formula  theory  remark  result
Hf3Ca on amorphous Al2O3  r²SCAN with HSE06 band edges  a learned potential made the glass; doubtful  φBp 5.062 eV
scandium trialuminide (100) (Pm-3m) on iron trigallide (001) (P4_2/mnm)  r²SCAN+rVV10  -  d_min (film–substrate) 2.59 Å; dipole potential step across the interface -0.75 eV